Cu2MnInS4 [I-42m, #121], at 300 K / r2SCAN / 3rd-order/2nd-order force ratio in percent for thermal displacements with classical statistics 23 / four-phonon percentage of the total scattering rate of heat-carrying phonons 21 / percentage of lattice thermal conductivity from wave-like tunnelling 1
RbLiU2S5 [I4/mcm, #140], at 300 K / r2SCAN / a-axis lattice thermal conductivity of a single 100 nm grain 1.6 W/(m·K) / phonon thermal conductivity in the b direction inside one 100 nm grain 1.6 W/(m·K) / single-grain lattice thermal conductivity κl (c axis, 100 nm grain) 0.87 W/(m·K)
MgSiAsP [Cc] / r2SCAN / per-axis u_rms of As at T = 0 K 4.3 pm / per-axis u_rms of As at room temperature 9.2 pm
NaCaVF6 [P42nm], Na 1s core level, reference: sodium, in space group 229 / r2SCAN / BE relative to the VBM 1071.79 eV / ΔBE -0.01 eV / initial-state BE shift -3.15 eV / final-state relaxation component of ΔBE 3.14 eV
6H hexagonal perovskite Ba3Cr2MoO9 / r2SCAN+U / average on-site harmonic force constant for barium 111 N/m / average on-site harmonic force constant for chromium 341 N/m / average on-site harmonic force constant for molybdenum 554 N/m / average on-site harmonic force constant for oxygen 188 N/m
C8H10K4O13 [C2, #5] / r2SCAN+rVV10 and r2SCAN / wavenumber of the most intense Raman band 3031 cm-1 / integrated intensity of the strongest Raman line as a percentage of the total 9 / Raman efficiency of the strongest peak 26 ×10⁻⁹ per cm per sr / total Raman efficiency S_tot 290 ×10⁻⁹ per cm per sr / average high-frequency dielectric constant ε∞ 2.36
ScMgRh4Al2 [P4/mmm] / r2SCAN / high-energy cut-off of the phonon spectrum 48 meV
Au3AsS3 [R3c] / r2SCAN / peak electromechanical coupling k² of the shear thickness mode 1.5 % / largest effective transverse piezoelectric coefficient of a clamped film 0.11 C m⁻² / max. energy harvesting FoM 0.14 GPa